First-principles data

r²SCAN on r²SCAN+rVV10 geometries run on Pca2_1 Hf0.5Zr0.5O2 (001) slab in vacuum (8 cation layers), polar axis along c, alternating Hf and Zr planes, clean surfaces labeled by the as-cut polarization (remark: not checked against measurements; the film left that phase as it relaxed, and what it became depends on the search) finished: slab energy in excess of the bulk crystal divided by the total area of both surfaces = 1.463 J/m², energy above the bulk monoclinic (P21/c) polymorph = 357.2 meV per cation, difference in vacuum energy level, positively poled face minus negatively poled face = 0.00 eV